First-principles data

[scalar-relativistic ωB97M-V] Cd–La pair (neutral atoms, isolated), lowest electronic state found, classical scattering, repulsive part of the potential, vs. center-of-mass energy (remark: not checked against measurements): transport cross section at 100 eV = 5.61 Å², transport cross section at 300 eV = 3.58 Å², transport cross section at 1000 eV = 2.06 Å², transport cross section at 3000 eV = 1.11 Å²